Simulation summary

Ca2YS3 [P-3m1, no. 164], uniaxial strain ∥ [0001]: -3% by HSE06 hybrid DFT => lowest optical phonon at the zone centre (negative if imaginary) 125.4 cm⁻¹
AgHgAlTe3 [Cm] by DFT (PBEsol) => lowest optical phonon at the zone centre (negative if imaginary) 24.08 cm⁻¹
Ga7P5As2 [R3m, no. 160] by PET-OMat-S (machine-learned potential) => lowest optical phonon at the zone centre (negative if imaginary) 39.91 cm⁻¹, mean lattice thermal conductivity at 300 K 29.48 W/(m K), lattice thermal conductivity across the c axis at 300 K 34.13 W/(m K), lattice thermal conductivity along the c axis at 300 K 20.20 W/(m K), mean lattice thermal conductivity at 300 K with a single isotope of each element 30.53 W/(m K)
NaIF [I4/mmm, no. 139] by HSE06 hybrid DFT => lowest optical phonon at the zone centre (negative if imaginary) -116.8 cm⁻¹
Na2LiRhH6 [P-3m1], +0.8% biaxial strain in the (0001) plane by r2SCAN meta-GGA => lowest optical phonon at the zone centre (negative if imaginary) 131.0 cm⁻¹
Mg2YBiO6 [R3, no. 146] by PET-OMat-S (machine-learned potential) => lowest optical phonon at the zone centre (negative if imaginary) 157.8 cm⁻¹
MgCdHgS3 [Cm, no. 8] by PET-MAD-S 1.6+D3(BJ) (machine-learned potential) => lowest optical phonon at the zone centre (negative if imaginary) 33.69 cm⁻¹, mean lattice thermal conductivity at 300 K 1.672 W/(m K), mean lattice thermal conductivity at 300 K with a single isotope of each element 1.694 W/(m K)
alpha-vanadia, under +1.5% shear between [010] and [100] by r2SCAN meta-GGA => lowest optical phonon at the zone centre (negative if imaginary) 66.35 cm⁻¹, mean electronic relative permittivity 5.010, long-wavelength refractive index (mean over directions) 2.238 [measured: unstrained V2O5 (Pmmn): electronic permittivity = 4, refractive index = 2.42]